Simulation summary

| Compound | Space group | Method | Remark | Bulk over shear modulus | Longitudinal sound speed [km/s] | Transverse sound speed [km/s] | Mean sound speed [km/s] | Debye temperature [K] | Minimum lattice thermal conductivity [W/(m K)] |
|---|---|---|---|---|---|---|---|---|---|
| Y4Cu3O4S4 | I-42m | r2SCAN | metallic, and in good metals electrons carry most of the heat | 2.18 | 5.30 | 2.83 | 3.16 | 374 | 0.96 |
| PdAu6Ga | I4/mmm | r2SCAN | metallic, and in good metals electrons carry most of the heat | 5.70 | 3.32 | 1.25 | 1.42 | 165 | 0.49 |
| La2AgZn16 | R3m | r2SCAN | metallic, and in good metals electrons carry most of the heat | 1.74 | 4.51 | 2.57 | 2.86 | 334 | 0.83 |
| Sr3Pd2Sb4 | C2/m | r2SCAN+rVV10 | metallic, and in good metals electrons carry most of the heat | 2.00 | 3.81 | 2.09 | 2.33 | 227 | 0.48 |
| Y2Ir | Pnma | r2SCAN | metallic, and in good metals electrons carry most of the heat | 4.36 | 3.43 | 1.44 | 1.63 | 167 | 0.42 |
| CrPTeS3 | C2/m | r2SCAN+rVV10 | - | 1.57 | 3.69 | 2.16 | 2.40 | 250 | 0.55 |
| CoIr2Ge4 | C2/m | r2SCAN | metallic, and in good metals electrons carry most of the heat | 2.60 | 4.39 | 2.22 | 2.49 | 292 | 0.76 |
| Na4ReN3 | Cc | r2SCAN | - | 2.40 | 4.16 | 2.15 | 2.41 | 283 | 0.73 |
| ErCu3O2(SeO3)2Cl | Pmmn | r2SCAN | - | 2.71 | 5.14 | 2.56 | 2.87 | 357 | 1.0 |
| Co2AlSi | P4/mmm | r2SCAN | metallic, and in good metals electrons carry most of the heat | 1.78 | 7.53 | 4.27 | 4.75 | 638 | 1.8 |
| Ca2AgFeO3Se | P4/nmm | r2SCAN | - | 2.07 | 5.61 | 3.04 | 3.39 | 409 | 1.1 |
| Sr5Ca | Cmmm | r2SCAN | metallic, and in good metals electrons carry most of the heat | 2.35 | 2.83 | 1.47 | 1.65 | 130 | 0.22 |